First-principles data

RaCd26S27 [Fm-3m, cubic] | r²SCANh | formation energy -0.79 eV/atom
SrNb3O6 [P6322, hexagonal] | r2SCAN meta-GGA | modulus of rigidity (G) 75 GPa | modulus of elasticity 188 GPa
ScTiN2 [Fd-3m, cubic] | r2SCAN meta-GGA | formation energy -2.07 eV/atom
Na7EuBe8SiO4(AsO4)7 [I-4] | r2SCAN meta-GGA (remark: the magnetic order is undecided) | magnetic moment per atom 0.12 μB per atom
tetragonal bismuth(III) oxyiodide | r²SCAN+D4 | magnetic moment per atom 0.00 μB per atom
titanium(IV) oxide [Pbcn, orthorhombic] | HSE06 hybrid DFT | calculated min. direct gap 3.70 eV; vs expt.: TiO2 (anatase, I41/amd): smallest direct gap 3.5 eV
AcSn3 [P63/mmc] | r2SCAN meta-GGA | B0 51 GPa
CsBO2 [P41212] | r²SCAN+rVV10 | density 4.03 g/cm^3 | energy above the convex hull of competing phases 42 meV/atom | atomisation energy per atom 5.62 eV/atom; vs expt.: CsBO2 (cubic): density 3.7 g/cm³ (approximate)